[a mean-field microkinetic model on r2SCAN+rVV10//rev-vdW-DF2 (worse than guessing on published processes)] two-step thermal ALD of Ru on Ru(0001), with a [RuCl2(CO)3]2 dose followed by a B2H6 dose, doses: 10 Pa for 2 s then 100 Pa for 10 s, with 5 s purges (remark: this model missed its lab check; the model has no sink for the precursor's carbon, so any that stays limits growth; self-limited growth, with solid B2O3 favoured): net Ru growth per cycle (100 °C) = 2.4 atoms/nm²